Computed values

According to r2SCAN on r2SCAN+rVV10 geometries, a surface Hf atom (bonded to 6 O, and to O of the adsorbate; 2.0 Å below the adsorbate-free surface's top heavy atom) beside intact adsorbed MeOH on hydroxylated monoclinic HfO2(-111), with 2.3 terminal OH, 2.3 bridging OH and 2.3 H2O per nm² (coverage 0.76 per nm²) has a Bader charge on Hf in the ground state of 2.67 e and a Q_Bader of Hf (final state, incl. core-hole charge) of 2.82 e.